At the scalar-relativistic PBE0 level, a single gas-phase pair of neutral C and Tc atoms (lowest electronic state found, head-on collision, by centre-of-mass energy) (remark: not checked against measurements) shows a distance of closest approach (at 1000 eV) of 0.4013 Å and a distance of closest approach (at 3000 eV) of 0.2581 Å.
According to scalar-relativistic CCSD(T), a single gas-phase pair of neutral Re and Pb atoms (lowest electronic state found, head-on collision, by centre-of-mass energy) (remark: not checked against measurements; lacks spin-orbit coupling, which matters here) has a distance of closest approach (at 1 eV) of 2.125 Å, a distance of closest approach (at 3 eV) of 2.025 Å, a distance of closest approach (at 10 eV) of 1.831 Å and a distance of closest approach (at 100 eV) of 1.301 Å.
According to scalar-relativistic r²SCAN, a single gas-phase pair of neutral B and Xe atoms (lowest electronic state found, head-on collision, by centre-of-mass energy) (remark: not checked against measurements) has a distance of closest approach (at 1000 eV) of 0.414 Å and a distance of closest approach (at 3000 eV) of 0.2591 Å.
At the scalar-relativistic r²SCAN level, an isolated pair of neutral Ru and Sn atoms (lowest electronic state found, head-on collision, by centre-of-mass energy) (remark: not checked against measurements) shows a distance of closest approach (at 1 eV) of 1.922 Å, a distance of closest approach (at 3 eV) of 1.849 Å, a distance of closest approach (at 10 eV) of 1.693 Å, a distance of closest approach (at 30 eV) of 1.481 Å, a distance of closest approach (at 100 eV) of 1.210 Å and a distance of closest approach (at 300 eV) of 0.952 Å.
According to scalar-relativistic ωB97M-V, an isolated pair of neutral Sr and Pd atoms (lowest electronic state found, head-on collision, by centre-of-mass energy) (remark: not checked against measurements) has a distance of closest approach (at 1000 eV) of 0.671 Å and a distance of closest approach (at 3000 eV) of 0.4748 Å.
At the scalar-relativistic LDA level, an isolated pair of neutral Cl and Ta atoms (lowest electronic state found, head-on collision, by centre-of-mass energy) (remark: not checked against measurements; lacks spin-orbit coupling, which matters here) shows a distance of closest approach (at 1 eV) of 1.659 Å, a distance of closest approach (at 3 eV) of 1.610 Å, a distance of closest approach (at 10 eV) of 1.489 Å, a distance of closest approach (at 30 eV) of 1.306 Å and a distance of closest approach (at 100 eV) of 1.052 Å.
At the scalar-relativistic CCSD(T) level, a single gas-phase pair of neutral He and Fe atoms (lowest electronic state found, head-on collision, by centre-of-mass energy) (remark: not checked against measurements) shows a distance of closest approach (at 1 eV) of 1.804 Å, a distance of closest approach (at 3 eV) of 1.340 Å, a distance of closest approach (at 10 eV) of 1.005 Å, a distance of closest approach (at 30 eV) of 0.770 Å, a distance of closest approach (at 100 eV) of 0.533 Å and a distance of closest approach (at 300 eV) of 0.3634 Å.
At the scalar-relativistic PBE0 level, a single gas-phase pair of neutral B and N atoms (lowest electronic state found, head-on collision, by centre-of-mass energy) (remark: not checked against measurements) shows a distance of closest approach (at 1000 eV) of 0.1888 Å and a distance of closest approach (at 3000 eV) of 0.0970 Å.
According to scalar-relativistic r²SCAN, a single gas-phase pair of neutral Sr and I atoms (lowest electronic state found, head-on collision, by centre-of-mass energy) (remark: not checked against measurements) has a distance of closest approach (at 1 eV) of 2.199 Å, a distance of closest approach (at 3 eV) of 2.103 Å, a distance of closest approach (at 10 eV) of 1.897 Å, a distance of closest approach (at 30 eV) of 1.618 Å, a distance of closest approach (at 100 eV) of 1.263 Å and a distance of closest approach (at 300 eV) of 0.964 Å.
According to scalar-relativistic Hartree-Fock, an isolated pair of neutral C and Zn atoms (lowest electronic state found, head-on collision, by centre-of-mass energy) (remark: not checked against measurements) has a distance of closest approach (at 1 eV) of 1.588 Å, a distance of closest approach (at 3 eV) of 1.461 Å, a distance of closest approach (at 10 eV) of 1.249 Å, a distance of closest approach (at 30 eV) of 0.996 Å, a distance of closest approach (at 100 eV) of 0.728 Å and a distance of closest approach (at 300 eV) of 0.535 Å.
According to scalar-relativistic Hartree-Fock, a single gas-phase pair of neutral Nb and Ir atoms (lowest electronic state found, head-on collision, by centre-of-mass energy) (remark: not checked against measurements) has a distance of closest approach (at 300 eV) of 0.951 Å, a distance of closest approach (at 1000 eV) of 0.720 Å and a distance of closest approach (at 3000 eV) of 0.527 Å.
According to scalar-relativistic CCSD(T), a single gas-phase pair of neutral Nb and Pd atoms (lowest electronic state found, head-on collision, by centre-of-mass energy) (remark: not checked against measurements) has a distance of closest approach (at 1 eV) of 1.776 Å, a distance of closest approach (at 3 eV) of 1.702 Å, a distance of closest approach (at 10 eV) of 1.557 Å, a distance of closest approach (at 30 eV) of 1.370 Å, a distance of closest approach (at 300 eV) of 0.912 Å and a distance of closest approach (at 3000 eV) of 0.4845 Å.
According to scalar-relativistic LDA, an isolated pair of neutral Mo and Rh atoms (lowest electronic state found, head-on collision, by centre-of-mass energy) (remark: not checked against measurements) has a distance of closest approach (at 1000 eV) of 0.682 Å and a distance of closest approach (at 3000 eV) of 0.4836 Å.
At the scalar-relativistic r²SCAN level, a single gas-phase pair of neutral Mg and Y atoms (lowest electronic state found, head-on collision, by centre-of-mass energy) (remark: not checked against measurements) shows a distance of closest approach (at 1000 eV) of 0.4954 Å and a distance of closest approach (at 3000 eV) of 0.323 Å.
At the scalar-relativistic ωB97M-V level, an isolated pair of neutral Ne and Rh atoms (lowest electronic state found, head-on collision, by centre-of-mass energy) (remark: not checked against measurements) shows a distance of closest approach (at 1000 eV) of 0.4816 Å and a distance of closest approach (at 3000 eV) of 0.3154 Å.
According to scalar-relativistic LDA, a single gas-phase pair of neutral Na and P atoms (lowest electronic state found, head-on collision, by centre-of-mass energy) (remark: not checked against measurements) has a distance of closest approach (at 1000 eV) of 0.362 Å and a distance of closest approach (at 3000 eV) of 0.2228 Å.